r2SCAN predicts that a neutral Fe vacancy defect in Mn₂FeAl₃ (space group #123) has a total magnetic moment change ΔM upon vacancy formation of 3.93 μB. r²SCAN+rVV10 gives a neutral Ag vacancy defect in Ag₂ZnSiTe₄ (space group #82) a total magnetic moment change ΔM upon vacancy formation of 0.00 μB. r²SCAN+rVV10 gives a neutral I vacancy defect in K₂AuI (space group #141) a total magnetic moment change ΔM upon vacancy formation of 1 μB. r²SCAN+rVV10 predicts that a neutral Bi vacancy in Bi3ScSe6 (space group P21/m) has a total magnetic moment change ΔM upon vacancy formation of 0.00 μB.